DFT results

Formula; Space group; Case; Functional; Nearest-neighbor W-S distance (charge state +4) [Å]; Displacement of W from the lattice site in charge state +4 [Å]; Nearest-neighbor W-S distance (charge state +3) [Å]; Displacement of W from the lattice site in charge state +3 [Å]; Nearest-neighbor W-S distance (charge state +2) [Å]; Displacement of W from the lattice site in charge state +2 [Å]
galena (lead(II) sulfide); Fm-3m, no. 225; W substituting for Pb (WPb); HSE06; 2.38; 0.01; 2.44; 0.00; 2.48; 0.04